First-principles data

Formula & Case & Method & Remark & Zn 1s binding energy shift without final-state effects, relative to the Zn average in the defect-free film [eV] & Initial-state ΔBE(Zn 1s) vs. the same atom without the defect [eV] \\
\hline
InGaZnO$_4$ (amorphous, quench rate = 270 K/ps) & Zn atom (neighbours O at 1.92, 1.95 and 1.97 Å; H at 1.71 Å; nearest metal In at 2.90 Å; 1.71 Å from the defect) at interstitial H (charge -1; as H on metal; nearest metals Zn at 1.7 Å, In at 1.9 Å, Ga at 2.9 Å, In at 3.1 Å and Ga at 3.5 Å) & r2SCAN meta-GGA & not checked against measurements; a learned potential made the glass; usually not the lowest form at this charge; includes a lasting rearrangement of the glass; without the cell's charged background, about 0.2 eV higher per unit of positive charge; with the core hole its sign may differ & 0.01 & 0.41 \\